{"compound": "monoclinic ZnS", "space_group": "#8", "system": "neutral sulfur-site vacancy (site 5 of 5), 30-atom simulation cell", "method": "r²SCAN", "computed widest gap near the Fermi level [eV]": 2.490, "computed gap between filled and empty levels [eV]": 2.490, "observed": "undoped ZnS (phase not stated): band gap 3.54 eV (298 K)"}
{"compound": "tetragonal CoCuAl2", "space_group": "#123", "system": "neutral copper-on-aluminum antisite, 32-atom simulation cell", "method": "PW91", "density of states within about 0.4 eV of the Fermi level [states/eV per atom]": 0.437, "spin polarisation near the Fermi level [%]": 1.22, "net spin moment of the cell [μB]": 3.247, "largest spin moment on one atom [μB]": 0.439}